Simulation summary

With AM05, we obtain for a sheet of Mo3SeS5 (remark: doubtful: it includes the strain energy of another functional's geometry) a ΔE_mix vs. isostructural 2D MoSe2 and 2D MoS2 of -0.070 meV atom⁻¹. Calculations on a nanosheet of Mo3Se2S4 with PBE (remark: doubtful: the cell and its end members may not have kept one structure) yield a ΔE_mix vs. isostructural 2D MoSe2 and 2D MoS2 of -2.124 meV atom⁻¹.